Crystal	Symmetry	Case	Theory	Work function φ [eV]
(100)-oriented tetragonal Ta$_{4}$N$_{5}$ surface	I4/m	-	PBE	3.78
(11$\bar{2}$0)-oriented hexagonal PdBi surface	P6$_{3}$/mmc	-	PBE	4.29
(001)-oriented tetragonal LaTcSi surface	P4/nmm	-	r2SCAN	2.00
(0001)-oriented rhombohedral Li$_{2}$Ac$_{3}$Rh$_{7}$ surface	R$\bar{3}$m	-	r2SCAN	2.18
Zr5Sn4	P63/mcm	(10-12) surface	r2SCAN	3.80
(110)-oriented orthorhombic TiRhAs surface	Pnma	-	r2SCAN+rVV10	4.28
(001)-oriented tetragonal CsLu$_{2}$In$_{8}$ surface	P4/mmm	-	PBE	1.29
BaPdP	P63/mmc	(10-12) surface	r2SCAN	3.25
(013)-oriented orthorhombic Ru$_{2}$Si surface	Pnma	-	r2SCAN	4.82
CsBaPtAu	P21/m	(001) surface	PBE	1.59
(001)-oriented tetragonal Ti$_{5}$Rh$_{4}$Bi$_{2}$ surface	I4/mmm	-	r2SCAN+rVV10	4.18
hexagonal LiReIr2(0001) surface	P-6m2	-	PBE	2.33